ωB97M-V//r²SCAN+rVV10 gives EtSH adsorbed on β-Si3N4(10-10) with 4.5 NH2 and 4.5 NH per nm² (0.76 intact molecules per nm²) (remark: not checked against measurements) an adsorption energy, defined as E(adsorbate/surface) − E(surface) − E(free adsorbate) of -0.61 eV. RPBE//rev-vdW-DF2 predicts that N2O on PF3-precovered Ru(0001) (2.9 PF3/nm²) (slab area 1.02 × 10⁻¹⁴ cm² per cell) (remark: the same calculation in rev-vdW-DF2 missed its lab check on clean surfaces) has an energy of adsorption (negative = exothermic) of 0.10 eV.